Calculated properties

Q: What does B3LYP give for Ga32O47Te [C2]?
A: The calculated band gap with spin-orbit coupling is 2.68 eV, the density is 6.26 g/cm³ and the energy above competing phases is 142 meV/atom.

Task: estimate the HSE06 result for Sr7MgTi12O32 [Cm].
Answer: calculated band gap with spin-orbit coupling 4.15 eV, density 4.21 g/cm³ and energy above competing phases 47 meV/atom